{"compound": "reaction Ir(cod)(Cp)* → Ir(cyclo[CCHCHCHCH])(cod)* + H* on Ir(111) precovered with 7.4 O per nm²", "system": "1.61 nm² cell, cod: 1,5-cyclooctadiene", "method": "harmonic transition-state theory on optB88-vdW//rev-vdW-DF2", "remark": "the same calculation in rev-vdW-DF2 missed its lab check on clean surfaces' barriers; the barrier may be too high, as the path starts above the reactants' lowest state; any barrier to entering the layer is left out; may be too fast, as any rise to the separated fragments isn't counted", "common logarithm of the reaction probability per surface collision from the gas phase at 300 °C, layer blocking not included": 0.0}